DFT results

Crystal & Functional & Remark & E$_{m}$ of the substitutional Cu–Au vacancy pair along [$\bar{1}$11] [eV] & E$_{m}$ of the substitutional Cu–Au vacancy pair along [1$\bar{4}$5] [eV] \\
\hline
Cu diffusion along the Σ7 (321)[-111] symmetric tilt grain boundary in fcc Au & r²SCAN & this method missed its lab check & 0.44 & 0.50 \\